Simulation summary

| compound | system | theory | remark | result |
|---|---|---|---|---|
| (001) facet of monoclinic-phase HfO2, fluorinated to 7.6 bridging F per nm² | O atom (bonded to C) of intact adsorbed CO, coverage 0.95 per nm² | HSE06 ΔSCF on r2SCAN+rVV10 geometries | not checked against measurements; one of several forms of this termination; the surface is metastable, as it has a lower form; less sure, as electrons probably drifted into a level that the hole pulls down | O 1s binding energy shift relative to O bonded to C in gas-phase CO -0.80 eV |
| otherwise clean GaAs(111)B-2×2 | reaction C2H5* → H* + C2H4(g) (β-hydride elimination; the group's β H atom goes to a surface As atom that is bonded to its site) at two atoms of one trimer (As-C2H5 and bare As), 1.66 nm² cell | r2SCAN+rVV10 | other bonds change too; the saddle covers only part of the step; the surface rearranged as it relaxed | zero-point correction to the activation barrier, from the start of the path -0.23 eV |
| Mo5Si3 film grown by thermal ALD from successive MoCl4, SiH4 and H2 exposures, in that order, on Si-terminated Mo5Si3(110) | doses: 10 Pa for 2 s then 100 Pa for 10 s then 100 Pa for 10 s, with 5 s purges | a mean-field microkinetic model on optB88-vdW//rev-vdW-DF2 (worse than guessing on published processes) | this model missed its lab check; some by-products' volatility is assumed; self-limited growth, off the film's composition; the amount may depend on the film's assumed reach; the outcome rests on a by-product's vapour pressure, which is very unsure | net areal density of Mo atoms added per cycle at 400 °C 8.5 atoms/nm²; net areal density of Si atoms added per cycle at 400 °C 17 atoms/nm² |
| gaseous MoO2(NEtMe) | name: (ethylmethylamido)dioxomolybdenum | binary-encounter-Bethe (BEB) theory on G0W0 levels//ωB97X-D3(BJ) | not checked against measurements | electron-impact ionisation rate coefficient for Maxwellian electrons at kT = 2 eV 4.3e-16 m³/s; electron-impact ionisation rate coefficient for Maxwellian electrons at kT = 3 eV 3.5e-15 m³/s; electron-impact ionisation rate coefficient for Maxwellian electrons at kT = 5 eV 2.3e-14 m³/s; electron-impact ionisation rate coefficient for Maxwellian electrons at kT = 10 eV 1.2e-13 m³/s |
| gallium phosphide (GaP) | hydrogen interstitial (H_i), charge -1 | r2SCAN + T-matrix | not checked against measurements; the defect's scattering is probably a little low; a charged defect's resonance can depend on the cell's size | first (lowest) phonon-scattering resonance frequency, from phase shifts, whether sharp or broad 1.9 THz |
| β-Ga2O3:Ta (C2/m) with [Ta] = 3.2×10²¹ cm⁻³ (8.33% of the Ga sites) | periodic array of neutral dopants, site beside 6 O, at the undoped r2SCAN lattice, site symmetry m, no spin-orbit coupling | LAK on r2SCAN geometries | the same calculation in HSE06 missed its lab check; dopant states pin the Fermi level, so the carrier count is an estimate | ε_F − ε_v 4.961 eV; doping-induced increase in optical bandgap 1.718 eV; m*_opt (electrons) 0.543 m_e; bare free-carrier plasmon energy 2.23 eV |
| (2×1) reconstruction of clean Si(001) | band of the Si-H stretch of SiH bonded to three Si (one mode per cell) at the reacting site after the step Ge2H6(g) → Ge2H5* + H* (at neighbouring atoms of two dimers in one row (bare Si and bare Ge)), 2.4 nm² cell | r2SCAN+rVV10 | not checked against measurements; the product may have lower forms | infrared intensity I_⊥ (per cell, field perpendicular to the surface plane) 10 km/mol |
| amorphous Ga-Zn mixed oxide with a molar Ga-to-Zn ratio of 1:1 | O atom (neighbours Ga at 1.85 Å (which has 4 O), Ga at 1.86 Å (4 O), Zn at 2.10 Å (3 O); 3.36 Å from the defect) at an O vacancy (charge 0; the missing O was bonded to 2 Ga and 1 Zn; nearest metals Ga at 1.6 Å, Zn at 1.7 Å, Ga at 2.8 Å, Zn at 3.0 Å and Ga at 3.2 Å) | r2SCAN with half a core hole | such values missed their lab check; a learned potential made the glass | defect-induced shift of the same atom's O K-edge onset -0.38 eV; ΔE_centroid (O K-edge XAS, relative to the same atom without the defect) -0.10 eV |
| A-lanthanum oxide | iron replacing lanthanum (Fe_La), charge +1, spin 3, about Cs symmetry, nucleus: La with 7 O at 2.33 to 2.71 Å, 3.38 Å from the atom with the most spin | hybrid DFT (HSE06) | - | spin-up minus spin-down electron count in the atom's Voronoi cell 0.000 electrons; p contribution to the site's PAW-sphere spin magnetisation 0.001 electrons; integrated d spin density inside the atomic PAW sphere -0.002 electrons |
| the gas-phase protolysis GeCl4 + CH3C(O)OH → GeCl3OC(CH3)(O) + HCl | - | ωB97M-V//ωB97X-D3(BJ) | this method missed its lab check on activation energies | activation enthalpy at 298 K relative to the separated reactants on the singlet surface 59.1 kJ/mol |
| O vacancy holding one H in amorphous In-Nb oxide (In:Nb = 5:1) | - | HISS | a learned potential made the glass; not checked against measurements | σ of the lowest single-hop energy barrier over sites, metal-bound H → hydroxyl, charge +1 0.82 eV; standard deviation of the minimum single-jump activation energy across sites (H hopping among metals, charge +1) 0.64 eV |
| 4H-silicon carbide | complex formed by nitrogen replacing carbon and arsenic replacing silicon (N_C–As_Si), in its lowest form at each charge | hybrid DFT (HSE06) | a charge isn't stable at this strain; not checked against measurements | formation energy relative to the unstrained crystal at -1.5% hydrostatic volume strain, charge +1, Fermi energy at the valence band edge 65 meV; change in defect formation energy at -2% biaxial strain in the (001) plane for charge state +1, with the Fermi level at the VBM 299 meV |